DFT results

c-BN, magnesium dopant on a boron site (Mg<sub>B</sub>) by r²SCAN with HSE06 band edges + a polaron self-interaction correction (remark: may be too deep; the host's gap may be too narrow; this method missed its lab check) → transition level above valence band (0/-1) 1.30 eV, transition level below conduction band (0/-1) 4.49 eV
monoclinic HfO<sub>2</sub> (space group P2<sub>1</sub>/c, monoclinic), tungsten dopant on a hafnium site (W<sub>Hf</sub>), ground-state configuration in each charge state by DD-r²SCAN (remark: not checked against measurements) → transition level above valence band (+1/0) 3.80 eV, pressure coefficient of the transition level's height above the valence band (+1/0) 17 meV/GPa, pressure coefficient of the transition level's depth below the conduction band (+1/0) -9 meV/GPa